DFT results

PBEsol run on LiCdGa2 (space group P2/m) finished: average volume per atom = 17.4 Å³/atom
PBEsol run on monoclinic ordered Si0.5Ge0.5O2 (space group #4) finished: average volume per atom = 15.6 Å³/atom